Simulation summary

Within r²SCAN+rVV10 on rescaled rev-vdW-DF2 geometries, subsurface H_i in Pd(111) (least tightly bound of 6 adsorbed H per cell (10.1 per nm²), incorporated at its most favorable site up to 2.15 Å into the slab, with the others kept on the surface) (remark: the same calculation in rev-vdW-DF2 missed its lab check on pure metals) is found to have an energy referenced to hydrogen adsorbed on the surface of 0.42 eV.
Within r²SCAN, interstitial H near the interface of Si3N4 on Si(111) (3.1 Å into the amorphous Si3N4 from interface 2, bonded to 2 Si at charge +1, bonded to 1 Si at charge -1) (remark: one site in one model; a metastable level in HSE06; the H stays a proton, with its electrons on the stack's own atoms; not converged with the cell's size; its depth differs with its charge; the same calculation in HSE06 missed its lab check) is found to have a defect level (0/-1) above EV of silicon of 0.62 eV.
the wet-etch step in which HF in water breaks the Al-O bond of the Al2O3 cluster model AlF2(H2O)-OAl(OH)2(H2O) (3 additional explicit water molecules, 1 M etchant, pathway in which the metal first binds the incoming group) was studied in ωB97M-V/SMD//B3LYP-D4 (remark: this method missed its lab check; the change with temperature is unreliable; the metal has fewer neighbors than in many solids, so may react far more easily than its film; the metal may hold too few waters; ωB97M-V's barriers on metals are below measured ones; forms with a further bridge, which can be much lower, were left out), where its ΔG‡(80 °C, largest rise from reactants or any earlier minimum) equals 37.6 kJ/mol and its log10 of the Eyring rate constant per bond (s⁻¹) at 80 °C and 1 M etchant equals 7.3.
Within HSE, a pair made of a S-on-C substitution and antisite C on the Si sublattice in 4H-silicon carbide (lowest-energy configuration for each charge state) (remark: not checked against measurements) is found to have a change in defect formation energy at -1.5% volumetric strain under hydrostatic deformation, charge state 0 of 28 meV, a change in defect formation energy at +1.5% volumetric strain under hydrostatic deformation, charge state 0 of -31 meV, a formation enthalpy change of the defect in charge state 0 with -2% equibiaxial strain in the (001) plane of 165 meV, a formation enthalpy change of the defect in charge state 0 with +2% equibiaxial strain in the (001) plane of -232 meV, an E_form(ε = -1%) − E_form(ε = 0), uniaxial σ ∥ [100], q = 0, lowest-energy orientation of -62 meV and an E_form(ε = +1%) − E_form(ε = 0), uniaxial σ ∥ [100], q = 0, lowest-energy orientation of -95 meV.
Within LAK on r²SCAN geometries, an O atom (bonded to 2 In and 2 Zn; 2.95 Å from the defect) at interstitial H (charge -1; as H on metal; nearest metals Zn at 1.7 Å, Zn at 1.8 Å, Zn at 2.9 Å, Zn at 2.9 Å and In at 3.1 Å) in amorphous mixed oxide of indium, gallium and zinc in the atomic proportions 5:1:6 (remark: such values missed their lab check; a learned potential made the glass; usually not the lowest form at this charge; the sign means little, as η is near 1) is found to have a C_Q(¹⁷O) of 2.47 MHz.
the reaction MoH2(EtCp)2* → MoH(EtCp)2* + H* on Mo(110) was studied in harmonic transition-state theory on RPBE//rev-vdW-DF2 (remark: an adsorbate's ring lies on the surface, and has nearly left its metal; it probably has a faster way to split), where its log10 of the forward rate constant in s⁻¹ at 200 °C equals 11.4, its log10 of the forward rate constant in s⁻¹ at 300 °C equals 11.8, its log10 of the forward rate constant in s⁻¹ at 400 °C equals 12.0 and its 300 °C reverse rate constant per site at unit coverages, log10(k/s⁻¹) equals 11.8.
Within DFT-LDA, (Ca, Ti)-codoped w-Al0.67Sc0.33N with Ca on 8.33% and Ti on 8.33% of cation sites (fully relaxed, single Al24Sc16Ti4Ca4N48 SQS, single domain) (remark: the same calculation in r2SCAN+rVV10 missed its lab check; uncertain, as one strain is very soft; functionals disagree widely) is found to have a d33 of 274.7 pm/V.
Within harmonic transition-state theory on r²SCAN+rVV10//rev-vdW-DF2, splitting of Hf(HF)(NH)F3* into Hf(NH)F3* + HF* on the mixed hafnium/nitrogen-terminated HfN(100) surface (remark: the same calculation in rev-vdW-DF2 missed its lab check on barriers; freeing the products takes more than this barrier; a reactant or product has no intact minimum) is found to have a log10 of the forward rate constant in s⁻¹ at 200 °C of 8.0, a log10 of the forward rate constant in s⁻¹ at 300 °C of 8.8 and a log10 of the forward rate constant in s⁻¹ at 400 °C of 9.5.
Within GGA-PBEsol, the band of the O-H stretch of weakly hydrogen-bonded OH bonded to three La (the higher in wavenumber of 2 such; one mode per cell) at the reacting site before the step O-HfCl3* + H2O → O-HfCl2(OH)* + HCl (earlier: HfCl4 binds at O-H and loses Cl as HCl) on hydroxylated h-La2O3(0001) (10.0 OH nm⁻²) (supercell cross-section 1.2 nm²) (remark: not checked against measurements; one of several forms of this termination; rough, from few k-points) is found to have an in-plane IR intensity per cell (x + y) of 61 km/mol.
The P PKA in gallium phosphide [F-43m] (E_PKA = 15.7 eV, one run, T = 0 K, 144 atoms, CN = 4 (Ga), initial velocity ≈3° off [110] and 33° off the PKA→bonded neighbor vector, impact parameter b = 0.2 Å to P 3.9 Å ahead) was studied in RPBE on r²SCAN geometries (remark: not checked against measurements), where its excess potential energy ΔE_pot over the pristine lattice at the trajectory's highest-energy snapshot equals 12.09 eV.
A pair made of a S-on-O substitution and a N-on-O substitution in monoclinic hafnium oxide [P21/c] (charge 0, spin 1/2, on the O site with 4 Hf at a mean 2.20 Å and the O site with 3 Hf at a mean 2.08 Å, about C1 symmetry, nucleus: Hf with 6 O at 2.04 to 2.25 Å and 1 N at 2.33 Å, 2.33 Å from the atom with the most spin) was studied in r²SCAN on HSE06 geometries (remark: this charge is never the stable one; the isotropic part lacks core polarization), where its isotropic hyperfine coupling constant of ¹⁷⁷Hf equals 50.0 MHz and its ¹⁷⁷Hf dipolar HFC A_dip (A∥ = A_iso + 2A_dip) equals 7.71 MHz.
A Ga atom (bonded to 5 O; 3.37 Å from the defect) at an O vacancy holding one H (charge -1; as H on metal; the missing O was bonded to 1 In and 2 Ga; nearest metals In at 1.8 Å, Ga at 1.8 Å, Ga at 2.4 Å, Ga at 3.2 Å and Ga at 3.3 Å) in amorphous mixed oxide of indium, gallium and zinc in the atomic proportions 1:4:1 was studied in r²SCAN (remark: such values missed their lab check; a learned potential made the glass; metals trap two of the electrons, and in HSE06 such forms are almost never as stable as charge +1; the sign means little, as η is near 1), where its C_Q(⁷¹Ga) equals 18.3 MHz and its quadrupole asymmetry parameter η equals 0.93.